Crystal  Space group  Case  Functional  Remark  Energy of substitution [eV]
φ-AgIn2  I4/mcm  Zr substituting for In, 1 in 16  LDA  doubtful: it includes the strain energy of another functional's geometry  0.03